First-principles data

crystal; space group; theory; result
trigonal C4 Nb2 Ta1 Ti1; P3m1; HSE06; formation energy from the elements -0.24 eV per atom
cubic Al1 C2 Fe6 Sn1; Fm-3m; HSE06; "density of states N(E) averaged over approximately EF ± 0.2 eV 0.251 states/eV per atom; degree of spin polarisation around EF -64.77 %; highest spin magnetic moment among all atomic sites 2.325 μ_B"
HfNbVTe6; P3m1; optB88-vdW; net spin moment 0.14 Bohr magnetons per atom
orthorhombic In2 Ni5; Cccm; HSE12s; calculated energy gap 0.00 eV